1. InGaZnO₄ (space group No. 10), antisite gallium on the zinc sublattice paired with an oxygen self-interstitial, Ga and Zn ordered in rows, charge 0, spin 1/2, about C1 symmetry, nucleus: In with 6 O at 2.15 to 2.23 Å, 3.49 Å from the atom with the most spin: DD-PBE0 on HSE06 geometries (remark: this charge is never the stable one) quadrupole coupling eQVzz/h of ¹¹⁵In 147 MHz, net spin on the atom (in its Voronoi cell) 0.000 electrons
2. bixbyite In2O3 (space group Ia-3), interstitial F next to interstitial F, charge -1, spin 1/2, about C1 symmetry, nucleus: In with 6 O at 2.12 to 2.26 Å, 2.26 Å from the atom with the most spin: r2SCAN on HSE06 geometries quadrupole coupling eQVzz/h of ¹¹⁵In 112 MHz, net spin on the atom (in its Voronoi cell) -0.004 electrons